Calculated properties

According to r2SCAN meta-GGA, Na₂CdSiO₄ (I-42m) has a magnetic moment per atom of 0.0 μ_B/atom.
At the r2SCAN meta-GGA level, Li₂CdGeO₄ (Pmn2₁) shows a ΔEf of -1.9 eV atom⁻¹.
According to r2SCAN+rVV10, the (112) surface of CuCdInSe3 (I-42d) (remark: may be polar) has a surface energy per unit area of 0.6 J/m2.
At the DFT (PBEsol) level, URu₂Zn (P4/mmm) shows an average volume per atom of 15 A^3/atom.
According to r2SCAN meta-GGA, Sm8Pd7BiSb16 (I-4m2) has a modulus of rigidity of 31 GPa and a Young's modulus (Y) of 83 GPa.
At the r2SCAN+rVV10 level, Cd3Te2Se (Imm2) shows a modulus of rigidity of 14 GPa and a Young's modulus (Y) of 38 GPa.
According to r2SCAN meta-GGA, a (210)-oriented PrRhAl surface (Pnma) has a vacuum work function of 3.5 eV.
At the r2SCAN meta-GGA level, Co₃Al₃Si₄ (Im-3m) shows a modulus of rigidity of 62 GPa and a Young's modulus (Y) of 166 GPa.
According to r2SCANh, FeRe₂O₈ (ferrous perrhenate) (C2/m) has a calculated band-gap energy of 1.2 eV.
At the the study of a defect (r2SCAN+rVV10, against HSE06's band edges) level, a Cl interstitial defect in ordered In₀.₇₅Ga₀.₂₅Sb (P-43m) shows a defect formation energy at mid-gap under the most favorable growth conditions of 1.87 eV and an interstitial E_f at EF = Eg/2 (elemental chemical potential) of 0.06 eV.
At the r2SCAN+rVV10 level, Sr₃SbP (P2₁/c) shows a modulus of rigidity of 20 GPa and a Young's modulus (Y) of 49 GPa.
According to r2SCAN+rVV10, the (112) surface of SrSm2Se4 (I-42d) has a surface energy per unit area of 0.8 J/m2.
According to r2SCAN meta-GGA, Ruddlesden-Popper dibarium stannate (I4/mmm) has a compression modulus of 110 GPa.
According to HSE06 hybrid DFT, CaRu₄As₁₂ (Im-3) has a calculated band-gap energy of 0.0 eV.
At the r2SCAN+rVV10 level, the (221) surface of Cs2AgSbCl6 double perovskite (Fm-3m) shows a surface energy per unit area of 0.3 J/m2.
At the HSE06 hybrid DFT level, Pr₂VO₄(AsO₄) (I-4m2) (remark: 4f levels left out) shows a calculated smallest direct gap of 5.09 eV and a calculated fundamental gap including spin–orbit effects of 5.08 eV.
At the r2SCAN+rVV10 level, 2H-cadmium diiodide shows a ΔEf of -0.7 eV atom⁻¹. As measured, it has a formation enthalpy of -203 kJ/mol (CdI2 type).
According to r2SCAN+rVV10, In2GeSe4 (C2/m) has a magnetic moment per atom of 0.0 μ_B/atom.
According to r2SCAN meta-GGA, a (112)-oriented LiCu₃ surface (I4/mmm) has a surface energy per unit area of 1.2 J/m2.
According to r2SCAN meta-GGA, Ti₁₅ReSi₁₆ (Cm) has a volumetric mass density of 4.81 g/cm³, an energy relative to competing phases of 38 meV/atom, an E_coh of 5.50 eV atom⁻¹ and a density of states at the Fermi level of 0.44 per eV per atom.
According to r2SCAN meta-GGA, TaCuGa₂ (I4/mmm) has a magnetic moment per atom of 0.0 μ_B/atom.
At the HSE06 hybrid DFT level, PbSc₂I₂ (R-3m) (remark: without spin-orbit coupling) shows a calculated band-gap energy of 0.2 eV.
According to r2SCAN+rVV10, SiBr₂F₂ (C2/c) has a magnetic moment per atom of 0.0 μ_B/atom.
At the r2SCAN meta-GGA level, MgPd₅Si (P4/mmm) shows a modulus of rigidity of 53 GPa and a Young's modulus (Y) of 143 GPa.
At the r2SCAN meta-GGA level, the (10-10) surface of Zr3SiC2 (P63/mmc) shows a surface energy per unit area of 1.8 J/m2.
According to r2SCAN meta-GGA, a (510)-oriented Ag₇Al₃ surface (C2/m) has a vacuum work function of 4.6 eV.
According to r2SCAN meta-GGA, zinc-blende cobaltous oxide has a ΔEf of -1.1 eV atom⁻¹. Experimentally, CoO (cubic, Fm-3m) has a formation enthalpy of -239.3 kJ/mol (298 K).
According to r2SCAN meta-GGA, a (001)-oriented Sc₅Co₂Ir surface (I4/mcm) has a surface energy per unit area of 1.5 J/m2.
At the the study of adsorption in HSE06+D4 (starting from r2SCAN's structures) level, a (01-18)-oriented ordered Hf₀.₂₅Zr₀.₇₅N surface (R-3m) shows an adsorption energy of hydrogen from HSE06 with the D4 dispersion correction of -0.55 eV, an adsorption energy of chlorine from HSE06 with the D4 dispersion correction of -2.69 eV and a difference in adsorption energies ΔE_ads(H) − ΔE_ads(Cl) from D4-corrected HSE06 of 2.14 eV.
At the r2SCAN meta-GGA level, the (11-1) surface of α-Zn2V2O7 (C2/c) shows a r²SCAN adsorption energy of H₂O of -1.06 eV.
According to r2SCAN+rVV10, dehydroxylated pyrophyllite (Al2Si4O11) (P-1) has a compression modulus of 57 GPa.
At the vdW-DF3-opt2 level, HgGa2S2 (R-3m) shows a volumetric mass density of 5.55 g/cm³ and an energy relative to competing phases of 26 meV/atom.